| formula | symmetry | system | functional | remark | density of states N(E) averaged over approximately EF ± 0.2 eV [states/eV per atom] | mean Fermi velocity ⟨vF⟩ [10⁵ m/s] | spin polarization P close to the Fermi level [%] | largest on-site spin moment [μB] |
|---|---|---|---|---|---|---|---|---|
| CrRuIr₂ | P4/mmm | at the lattice parameters of NbRuIr₂ | SCAN | doubtful | 0.833 | 4.735 | 16.06 | 2.566 |
| Ti₂FeN | R-3m | - | LDA | - | 0.588 | 2.730 | 11.59 | 0.258 |